Simulation summary

- [RhCl(PF3)2]2 + CH3OH thermal ALD of Rh on an Rh(211) substrate, doses: 10 Pa for 2 s then 100 Pa for 10 s, with 5 s purges: a mean-field microkinetic model on rev-vdW-DF2 (worse than guessing on published processes) (remark: this model missed its lab check; every site acts as a step edge in the model; unlimited, CVD-like growth from an endless supply of gas) net Rh gain per ALD cycle at a substrate temperature of 400 °C 32 atoms/nm²